formula & space group & method & result \\
\hline
PdTa & P4/nmm & r²SCAN & bulk modulus K 221 GPa \\
L12 Pt$_3$Mn & - & r²SCAN & bulk modulus K 228 GPa \\
Sn$_5$Nb$_3$Cs & P6/mmm & r²SCAN & bulk modulus K 28 GPa \\
Mo$_2$RuIn$_{17}$SbO$_{36}$ & P1 & r²SCAN & G 69 GPa; Young modulus 182 GPa \\